At the hybrid DFT (HSE06) level, a Ca-for-Y substitution (Ca_Y) in cubic Y2Mo2O7 (Fd-3m) (1 out of 8) shows a substitution energy E_sub of 1.12 eV.
At the optPBE-vdW level, an Y-for-La substitution (Y_La) in tetragonal La2NiAl4Ge2 (I4/mmm) (1 out of 8) (remark: doubtful: it includes the strain energy of another functional's geometry) shows a substitution energy E_sub of -0.03 eV.
At the DFT (r2SCAN) level, a Sb-for-Si substitution (Sb_Si) in orthorhombic BaAu2SiSe4 (I222) (1 out of 4) (remark: doubtful: a missing or small moment may come from starting with too little spin, or none) shows a substitution energy E_sub of 1.80 eV.
According to DFT (r2SCAN), a Ga-for-Al substitution (Ga_Al) (site 4 of 5) in tetragonal La2AgAl7 (P4mm) (1 out of 28) has a substitution energy E_sub of -0.16 eV.
At the DFT (PBEsol) level, an Al-for-Ga substitution (Al_Ga) (13-fold site) in rhombohedral BaPtPd2Ga4 (R-3m) (1 out of 16) shows a substitution energy E_sub of -0.59 eV.
According to MACE-MPA-0 (machine-learned potential), a Br-for-N substitution (Br_N) in wurtzite AlN (1 out of 36) has a substitution energy E_sub of 4.54 eV.
According to r2SCAN+D3(BJ), Ti substituting for Ta in Ta2VO6 (P42/mnm) (1 in 8) (remark: not the ground state) has a substitution energy E_sub of -1.09 eV.
At the hybrid DFT (HSE06) level, a La-for-Y substitution (La_Y) (14-fold site) in monoclinic Y6AuAg5 (P2/m) (1 out of 12) shows a substitution energy E_sub of 0.27 eV.
According to WC, a Mo-for-Bi substitution (Mo_Bi) (site 1 of 2) in monoclinic BaBiO3 (C2/m) (1 out of 6) (remark: doubtful: it includes the strain energy of another functional's geometry) has a substitution energy E_sub of -5.46 eV.
According to DFT (PBEsol), a Ru-for-Y substitution (Ru_Y) in cubic YB6 (Pm-3m) (1 out of 8) has a substitution energy E_sub of 4.94 eV.
At the WC level, Se substituting for As in AlAs (P42/mnm) (1 in 16) (remark: doubtful: it includes the strain energy of another functional's geometry) shows a substitution energy E_sub of 0.40 eV.
According to TM, Hf substituting for Ti (site 2 of 3) in TiCu2Al (P4mm) (1 in 12) (remark: doubtful: it includes the strain energy of another functional's geometry) has a substitution energy E_sub of 0.11 eV.
At the DFT (r2SCAN) level, a Cd-for-Nb substitution (Cd_Nb) in rhombohedral perovskite KNbO3 (1 out of 7) shows a substitution energy E_sub of 11.68 eV.
According to r2SCAN+rVV10, a Mn-for-Cu substitution (Mn_Cu) (4-fold site) in α-Cu3V2O8 (1 out of 6) (remark: doubtful: it includes the strain energy of another functional's geometry) has a substitution energy E_sub of -2.71 eV.
According to DFT (PBEsol), a Cd-for-In substitution (Cd_In) in cubic Ba2InReO6 (Fm-3m) (1 out of 4) has a substitution energy E_sub of 0.37 eV.
At the rev-vdW-DF2 level, Ti substituting for Mo in Hf2MoZn2 (Cmmm) (1 in 7) (remark: doubtful: it includes the strain energy of another functional's geometry) shows a substitution energy E_sub of 0.12 eV.